DFT results

Calculations on CaMgS₂ (space group P4/mmm) with PBEsol+SOC (remark: without LO-TO splitting) yield a highest-frequency Γ mode without LO–TO splitting of 322 cm-1.
Calculations on Ta₂Co (space group I4/mcm) with PBEsol+DMFT yield a largest long-lived d-shell local moment in the paramagnetic state of 0.076 μB, a largest equal-time local magnetic moment of any d shell of 1.435 μB and a mass enhancement factor of 1.076.